DFT results

RPBE-D3//r²SCAN+rVV10 predicts that AsH3 adsorbed on hydroxylated m-ZrO2(-111), 4.5 bridging OH nm⁻² (molecular adsorbate, areal density 0.75 nm⁻²) (remark: not checked against measurements) has an energy of adsorption, negative when adsorption is favorable of -0.47 eV.
r²SCAN+rVV10//rev-vdW-DF2 predicts that HfI3/HfSi(210) (Si termination, lattice parameters b < c < a) (remark: the same calculation in rev-vdW-DF2 missed its lab check) has an Ead (negative = bound) of -4.55 eV and a reaction energy of formation from solid hafnium, gaseous HI and gaseous H2 of -6.94 eV.